When a neutral Rh vacancy in Al2Rh (P4/mmm) (24-atom cell, Al-rich) is calculated with WC, the formation enthalpy is 0.73 eV. When a neutral missing iridium atom (VIr) in Ru5Ir (R32, rhombohedral) (supercell size: 24 atoms, chemical potential limit: Ir-rich) is calculated with MACE-MPA-0 (machine-learned potential), the formation enthalpy is 3.05 eV. We ran DFT-PBEsol on a neutral Zn vacancy (next to 1 Se and 3 Te) in Zn2SeTe (R3m) (28-atom cell, from the pure elements) and found that its formation enthalpy is 2.04 eV. We ran rSCAN on a neutral missing calcium atom (VCa) in Li2CaSiO4 (I-42m, tetragonal) (32-atom simulation cell, with respect to the elemental phases) (remark: doubtful: it includes the strain energy of another functional's geometry) and found that its formation enthalpy is 10.01 eV. When a neutral indium interstitial (In_i) in zinc-blende InN (supercell size: 32 atoms, chemical potential limit: N-rich) is calculated with DFT-PBE (remark: doubtful: it includes the strain energy of another functional's geometry), the formation enthalpy is 7.29 eV. When neutral silicon on the tin site (SiSn) (site 2 of 2) in Sn2Ge5Si5 (P1, triclinic) (36-atom simulation cell, with respect to the elemental phases) is calculated with DFT-PBE (remark: doubtful: it includes the strain energy of another functional's geometry), the formation enthalpy is -0.60 eV. We ran DFT-PBEsol on a neutral carbon interstitial (C_i) in HfZrCN (R3m, rhombohedral) (28-atom simulation cell, with respect to the elemental phases) and found that its formation enthalpy is 4.43 eV. When neutral selenium on the tellurium site (SeTe) in Mg3Cd3S3Te2Se (P31m, trigonal) (36-atom simulation cell, with respect to the elemental phases) is calculated with DFT (r2SCAN) (remark: doubtful: it includes the strain energy of another functional's geometry), the formation enthalpy is -0.71 eV. When a neutral silver interstitial (Ag_i) in Ag (27-atom simulation cell, with respect to the elemental phases) is calculated with SCC-DFTB (tight binding), the formation enthalpy is 2.29 eV. We ran DFT-PBEsol on a neutral missing zirconium atom (VZr) in m-ZrO2 (supercell size: 24 atoms, chemical potential limit: Zr-rich) and found that its formation enthalpy is 16.72 eV. When neutral gallium on the ruthenium site (GaRu) in Ru3Ga (P6_3/mmc, hexagonal) (supercell size: 24 atoms, chemical potential limit: Ga-rich) is calculated with DFT-PBEsol, the formation enthalpy is -0.46 eV. We ran DFT (LDA) on neutral hydrogen in an interstitial position (H_i) in Mg6ZnS7 (R-3m, rhombohedral) (42-atom simulation cell, with respect to the elemental phases) (remark: doubtful: it includes the strain energy of another functional's geometry) and found that its formation enthalpy is 1.94 eV. When neutral oxygen in an interstitial position (O_i) in Hf2S3Te (P3m1, trigonal) (24-atom simulation cell, with respect to the elemental phases) is calculated with SevenNet-0 (machine-learned potential) (remark: doubtful: it includes the strain energy of another functional's geometry), the formation enthalpy is -1.91 eV. We ran MACE-MPA-0 (machine-learned potential) on a neutral missing oxygen atom (VO) (site 9 of 10) in YScSiO5 (C2, monoclinic) (32-atom simulation cell, with respect to the elemental phases) and found that its formation enthalpy is 6.21 eV. We ran DFT-PBEsol on neutral hydrogen in an interstitial position (H_i) in alpha-Ga4GeO8 (C2/m, monoclinic) (26-atom simulation cell, with respect to the elemental phases) and found that its formation enthalpy is 1.12 eV. We ran PET-OMAD-S (machine-learned potential) on a neutral missing titanium atom (VTi) in Sc2AgTiN4 (P-6m2, hexagonal) (32-atom simulation cell, with respect to the elemental phases) and found that its formation enthalpy is 7.44 eV.